DFT results

HfSnS4 (space group C2/m), sheet, 1 layer
functional: DFT-PBEsol
remark: doubtful: it includes the strain energy of another functional's geometry
E_f: -0.96 eV per atom

WMo2S4Se2, freestanding sheet
functional: DFT-PBEsol
lattice parameter a: 3.185 Å
lattice constant b: 16.51 Å
mean nearest-neighbour (NN) spacing: 2.417 Å
separation of the outermost nuclei along the surface normal: 3.462 Å
mean interatomic distance between selenium and its 3 nearest neighbouring atoms: 2.520 Å

ScAlN2(0 1 0) surface (space group Cm), 10.1 Å thick film
functional: DFT-PBEsol
IP: 4.26 eV

HfZrCl8 (space group P2)
functional: PBE+D3(BJ)
relative permittivity εr (electronic contribution, averaged over directions): 3.278

maslovite (PtBiTe), (0 0 1)-oriented surface, 13.5 Å thick film
functional: DFT-PBE
mean nearest-neighbour (NN) spacing: 2.743 Å
z_max − z_min of the slab's atomic positions: 11.89 Å
separation of the closest pair of atoms: 2.695 Å

Sn2GeSi3C6 (space group P-62m)
functional: rVV10
reciprocal of the direction-averaged inverse hole effective mass: 0.572 m_0
maximum phonon frequency at Γ (simulation cell): 1006 cm⁻¹

B13C2 (space group R-3m), neutral carbon-on-boron antisite defect (next to 5 B and 1 C), supercell size: 30 atoms, chemical potential limit: C-rich
functional: DFT-PBEsol
remark: doubtful: it includes the strain energy of another functional's geometry
defect formation energy: -0.05 eV

HfTiN(0 1 0) surface (space group Cmmm), 15.0 Å thick film
functional: DFT-PBEsol
electronic DOS in a window of about ±0.2 eV centered on the Fermi energy: 0.744 states/eV per atom

WMoTeS3, freestanding sheet
functional: DFT-PBE
mixing energy relative to isostructural WMoTe4 and WMoS4 sheets: -36.39 meV/atom

TaNbN2 (space group Imm2), (010) surface, 4.3 Å film
functional: DFT (LDA)
mean nearest-neighbour (NN) spacing: 2.051 Å
z_max − z_min of the slab's atomic positions: 2.854 Å
separation of the closest pair of atoms: 2.008 Å

AlVSe4 (space group P2/m), freestanding sheet, N = 2 layers
functional: optB86b-vdW
spin polarization P close to the Fermi level: 29.82 %
largest single-site spin moment (m_max): 0.187 μB

La4AgAuCu2Se8 (space group P2)
functional: DFT-HSE06
theoretical band gap Eg: 1.74 eV

Ba2TiTaO6 (space group P4/mmm), neutral oxygen vacancy (next to 1 Ta and 1 Ti), 30-site supercell
functional: DFT-PBE
average outward breathing displacement of the defect's nearest neighbours: 0.038 Å
maximum change in position of a host atom: 0.044 Å

Cs2ClBr (space group R-3m)
functional: HSE06@PBE
theoretical band gap Eg: 5.55 eV

2H-lead iodide (space group P-3m1), neutral iodine vacancy, 27-atom simulation cell, -3% equibiaxial strain parallel to (0001)
functional: DFT-PBE
theoretical largest energy gap near the Fermi level: 1.032 eV
theoretical occupied-unoccupied gap: 0.126 eV
experimental value: undoped PbI2 (P-3m1): band gap = 2.5 eV

SnSi5Ge6 (space group Pm), neutral Si vacancy (site 2 of 5), 24-atom cell, from the pure elements
functional: SCAN
remark: doubtful
defect formation energy: 2.54 eV